{"compound": "GaAlS3", "space_group": "Pnma", "method": "r²SCAN", "volume per atom [A^3/atom]": 20.9}
{"compound": "NaLiO2", "space_group": "Cmmm", "method": "MACE-MPA-0 (machine-learned potential)", "volume per atom [A^3/atom]": 13.1}
{"compound": "CaPdAl2Ge", "space_group": "Fmm2", "method": "HSE06", "volume per atom [A^3/atom]": 19.0}
{"compound": "Zn2Hg3Se2Te3", "space_group": "Cm", "method": "PBEsol", "volume per atom [A^3/atom]": 29.2}
{"compound": "InCuBi", "space_group": "F-43m", "method": "PBEsol", "volume per atom [A^3/atom]": 23.1}
{"compound": "Sr6Pt2Au", "space_group": "P-31m", "method": "PBEsol", "volume per atom [A^3/atom]": 37.3}
{"compound": "Ti3Cu2Al4", "space_group": "C2/m", "method": "PET-OMAD-S (machine-learned potential)", "volume per atom [A^3/atom]": 14.8}
{"compound": "ZnCdHg2S3Se", "space_group": "Pm", "method": "PBEsol", "volume per atom [A^3/atom]": 24.3}
{"compound": "CaBiTe2Br", "space_group": "C2/m", "method": "r²SCAN", "volume per atom [A^3/atom]": 36.9}
{"compound": "ilmenite-type MgSnO3", "space_group": "R-3", "method": "vdW-DF-C09", "volume per atom [A^3/atom]": 11.7}
{"compound": "Mg2HfZrSb4", "space_group": "P2/m", "method": "PBEsol", "volume per atom [A^3/atom]": 24.9}
{"compound": "CoAuSn4", "space_group": "R-3m", "method": "SevenNet-0 (machine-learned potential)", "volume per atom [A^3/atom]": 22.9}
{"compound": "Fe10SnSi", "space_group": "C2/m", "method": "MACE-MPA-0 (machine-learned potential)", "volume per atom [A^3/atom]": 12.3}
{"compound": "Sr4NiS6", "space_group": "R-3c", "method": "HSE06", "volume per atom [A^3/atom]": 23.8}
{"compound": "NiSeS", "space_group": "R-3m", "method": "r2SCAN+rVV10", "volume per atom [A^3/atom]": 17.1}
{"compound": "Mg2HgZnS4", "space_group": "I-42m", "method": "PET-OMat-S (machine-learned potential)", "volume per atom [A^3/atom]": 23.2}
{"compound": "KAgInCl6", "space_group": "C2", "method": "PET-OMAD-S (machine-learned potential)", "volume per atom [A^3/atom]": 28.7}
{"compound": "K2NaGaH6", "space_group": "Fm-3m", "method": "SG4", "volume per atom [A^3/atom]": 13.0}
{"compound": "Cu2HgGeTe4", "space_group": "Fmm2", "method": "PBEsol", "volume per atom [A^3/atom]": 28.0}
{"compound": "Ti3PdPt2Ge2Si", "space_group": "Amm2", "method": "PBEsol", "volume per atom [A^3/atom]": 15.0}
{"compound": "Y2Ge3", "space_group": "Immm", "method": "r²SCAN", "volume per atom [A^3/atom]": 21.8}
{"compound": "NbW5Ga2", "space_group": "P-4m2", "method": "r²SCAN", "volume per atom [A^3/atom]": 15.6}
{"compound": "MoCuAl4", "space_group": "P4/mmm", "method": "r2SCAN+SOC", "volume per atom [A^3/atom]": 17.0}
{"compound": "SrCaPd2Ga4Si2", "space_group": "C2", "method": "vdW-DF-C09", "volume per atom [A^3/atom]": 18.7}